First-principles data

With HSE06 ΔSCF on r2SCAN+rVV10 geometries, we obtain for an N atom (in C4H12N, which has no bond to the surface; bonded to 3 H and C; donating 2 H bonds to O) of reacted tBuNH2 (turned into C4H12N (with H from the slab, with no bond to the surface)) on amorphous SiO2 with 4.1 OH per nm² (coverage 0.69 per nm²) (remark: not checked against measurements; one small patch, and a learned potential made the glass; the surface is metastable, as it has a lower form; other products may be lower) a core-level N 1s binding-energy shift (relative to N bonded to 2 H and C in gaseous tBuNH2) of 2.82 eV.